Calculated properties

With PBEsol at r²SCAN's lattice, we obtain for the chromium-boron pair (Cr_i–B_Si) in c-Si (trigonal C_3v center, charge q = 0) (remark: further local modes may be missing) a smallest bond length r(B–Si) at the defect centre (64-site cell, one-point Brillouin-zone sampling) of 2.063 Å.